First-principles data

Within r²SCAN+rVV10, a Si dangling bond (backed by two Si and one Ge) near the interface of HfO2/SiO2 on Si0.75Ge0.25(001) strained to Si (0.4 Å into the Si0.75Ge0.25 from interface 1, the upper (001) face of Si0.75Ge0.25 against SiO2, total charge 0, reaction: Si• + H2O → Si-OH + H) (remark: one path at one site in one model; the released atom ends up bonded, not free; an end point may not be fully relaxed; the start differs between HSE06 and r2SCAN; not checked against measurements) is found to have a forward barrier of 0.89 eV.
An In atom (neighbours O at 2.13, 2.16, 2.17 and 2.37 Å; nearest metal Ga at 3.19 Å; 2.07 Å from the defect) with the most spin in its sphere at an O vacancy (charge +1; the missing O was bonded to 1 In and 2 Ga; nearest metals In at 2.1 Å, Ga at 2.1 Å, Ga at 2.8 Å, Ga at 3.2 Å and Ga at 3.3 Å) in amorphous phase of In-Ga-Zn-O with 1:3:2 cation stoichiometry was studied in HSE06 on r²SCAN geometries (remark: a learned potential made the glass; it may ionize in a larger cell; this form is never the stable one in HSE06), where its net s spin on the atom (in its PAW sphere) equals 0.184 electrons, its net p spin on the atom (in its PAW sphere) equals 0.046 electrons and its net d spin on the atom (in its PAW sphere) equals 0.004 electrons.
Within RPBE on r²SCAN geometries, one impact of a neutral 5 eV O atom on bare Ru(0001) (incident along the normal, aimed at a point 0.1 Å from the highest Ru atom, on a line that passes 0.10 Å from Ru at the top and 1.48 Å from Ru 2.0 Å below the top, slab at 0 K, at the moment of the greatest force on the projectile) (remark: not checked against measurements; one trajectory, not a mean) is found to have a potential energy (relative to the slab at rest and the projectile far away) of 4.77 eV.
Within transition-state theory on HSE06-D3(BJ)//r²SCAN+rVV10, Mo(CO)6 adsorbed on amorphous SiO2 with 4.1 Si-CH3 per nm² (1.45 nm² cell, gas at 10 Pa) (remark: not checked against measurements; one patch of a glass that a learned potential made; the slab may have a lower form) is found to have a log10 of the equilibrium fractional coverage by the intact molecule, ignoring reactions (250 °C) of -7.3.
Within r²SCAN ΔSCF on r²SCAN+rVV10 geometries, an F atom (bonded to N; one of 3 alike) of intact adsorbed NF3 on bare RuAl(110) (coverage 1.00 per nm²) (remark: not checked against measurements; at best metastable, as a reacted form is lower) is found to have a core-level F 1s binding-energy shift (relative to F bonded to N in gaseous NF3, after adding the adsorbate-free surface's work function) of -4.87 eV, an initial-state part of the F 1s shift (relative to F bonded to N in gaseous NF3, after adding the adsorbate-free surface's work function) of -0.40 eV and a final-state (screening) part of the F 1s shift (relative to F bonded to N in gaseous NF3, after adding the adsorbate-free surface's work function) of -4.47 eV.
Within vdW-DF2, N,N'-diisopropylacetamidine adsorbed on bare Cu(111) (undissociated, 0.67 molecules/nm²) (remark: the same calculation in r2SCAN+rVV10 missed its lab check) is found to have an adsorption energy (negative if bound) of -0.34 eV.
Within scalar-relativistic CCSD(T), the barium–gold neutral-atom pair in isolation (lowest-lying state found, central collision (b = 0), energy in the centre-of-mass frame) (remark: not checked against measurements) is found to have a distance of closest approach (at 1 eV) of 2.116 Å, a distance of closest approach (at 3 eV) of 2.009 Å, a distance of closest approach (at 10 eV) of 1.804 Å, a distance of closest approach (at 30 eV) of 1.563 Å, a distance of closest approach (at 100 eV) of 1.284 Å and a distance of closest approach (at 300 eV) of 1.038 Å.
The reaction GaH(g) → GaH* (adsorption of a growth species) on clean AlN(11-20) (1.07 nm² cell) was studied in r²SCAN+rVV10 (remark: charges from the smooth valence density), where its Bader charge of the adsorbed Ga atom equals 0.48 e and its Bader charge of the adsorbed H atom equals -0.63 e.